Calculated properties

Task: estimate the PBEsol result for Cr7Al (I4/mmm) (remark: without LO-TO splitting).
Answer: highest optical phonon frequency at Γ 409 1/cm